Compound	Space group	System	Theory	Remark	⁶⁹Ga isotropic hyperfine coupling [MHz]	Ga-69 dipolar hyperfine constant A_dip (A∥ = A_iso + 2A_dip) [MHz]
wurtzite GaN	P63mc	interstitial Mo, charge +2, spin 1, about Cs symmetry, nucleus: Ga with 4 N at 1.83 to 2.06 Å and 1 Mo at 2.43 Å, 2.43 Å from the atom with the most spin, mean of 2 alike	r2SCAN on HSE06 geometries	the isotropic part lacks core polarization; in a test radical the isotropic part was over 25% off the all-electron value	-28.8	4.53